We ran DD-r²SCAN on the V_O–Ca_Ga complex in monoclinic Ga2O3 (energetically preferred configuration in each charge state) (remark: its two charges lie on unlike sites or axes; not checked against measurements) and found that its (+/-) transition level above the valence band is 3.73 eV, its pressure coefficient of the (+1/-1) transition level relative to the valence band maximum is -8 meV/GPa and its pressure coefficient of the depth of the (+1/-1) charge transition level below the conduction band edge is 52 meV/GPa. We ran RPBE//rev-vdW-DF2 on the reaction IrCp(CO)2* → Ir(CO)2* + (Cp)* on Ir(111) precovered with 5.6 NH per nm² (1.61 nm² cell) (remark: the layer has a lower arrangement that the search missed; the barrier may be too high, as the path starts above the reactants' lowest state; counts from the reactant's rearranged layer; the top may be too high, as its layer is in a higher form than the reactant's; the search may have missed a lower arrangement of the layer; no saddle was found on the path; it binds differently on the clean surface) and found that its gas-referenced peak energy of the proposed pathway relative to that on the bare surface is 2.95 eV.